{"formula": "rhombohedral Cu3Ni2(10-11) slab", "sg": "R-3m, rhombohedral", "case": "film thickness 8.6 Å", "xc": "GGA-PBE", "density of electronic states g(E) within roughly 0.2 eV on either side of the Fermi level [states/eV per atom]": 0.875}
{"formula": "orthorhombic diantimony tritelluride(100) slab", "sg": "Immm, orthorhombic", "case": "film thickness 8.6 Å", "xc": "GGA-PBEsol", "remark": "doubtful: the cells may differ in a second way, such as a distortion that only some of them made, so their differences needn't come from the stated change", "density of electronic states g(E) within roughly 0.2 eV on either side of the Fermi level [states/eV per atom]": 0.442}
{"formula": "CV2", "case": "thin film exposing the (10-10) face, approximately 10 Å thick, with W on the outermost V sites", "xc": "optB86b-vdW", "density of electronic states g(E) within roughly 0.2 eV on either side of the Fermi level [states/eV per atom]": 0.592}
{"formula": "cubic GdPt3(111) slab", "sg": "Pm-3m, cubic", "case": "film thickness 7.1 Å", "xc": "r²SCAN", "density of electronic states g(E) within roughly 0.2 eV on either side of the Fermi level [states/eV per atom]": 0.786, "spin polarization near E_F [%]": 9.25, "max. atomic spin moment m_s [Bohr magnetons]": 7.046}
{"formula": "Co", "case": "(0001) film, about 8 Å thick", "xc": "GGA-PBE", "density of electronic states g(E) within roughly 0.2 eV on either side of the Fermi level [states/eV per atom]": 0.766, "spin polarization near E_F [%]": -60.09, "max. atomic spin moment m_s [Bohr magnetons]": 1.751}
{"formula": "rhombohedral CuZn(11-20) slab", "sg": "R-3m, rhombohedral", "case": "film thickness 5.3 Å", "xc": "r²SCAN", "density of electronic states g(E) within roughly 0.2 eV on either side of the Fermi level [states/eV per atom]": 0.311}
{"formula": "Ni", "sg": "Fm-3m", "case": "(111) surface, 7.9 Å film", "xc": "GGA-PBEsol", "density of electronic states g(E) within roughly 0.2 eV on either side of the Fermi level [states/eV per atom]": 1.716, "spin polarization near E_F [%]": -80.64, "max. atomic spin moment m_s [Bohr magnetons]": 0.644}
{"formula": "monoclinic NiPdSi2(010) slab", "sg": "P21/m, monoclinic", "case": "film thickness 6.8 Å", "xc": "LDA", "density of electronic states g(E) within roughly 0.2 eV on either side of the Fermi level [states/eV per atom]": 0.403}